Crystal & Case & Functional & Remark & Barrier height ΔE‡ referenced to the adsorbed reactant state [eV] & Energy of the transition state with respect to the infinitely separated reactants [eV] & Reverse barrier, transition-state energy minus that of an intermediate [eV] & Overall energy barrier including desorption (largest rise from any state to a subsequent one) [eV] \\
\hline
SiO$_{2}$(101) (α-cristobalite, 4.9 single silanols/nm²) & reaction O-H* + GeCl4 + NMe3 → O-GeCl3* + NMe3·HCl (first ligand exchange), computational cell spanning 1.63 nm^2 & HSE06-D3(BJ)//r2SCAN+rVV10 with a ωB97M-V cluster correction & r2SCAN+rVV10 missed its lab check on barriers & 0.55 & -0.82 & 1.19 & 1.43 \\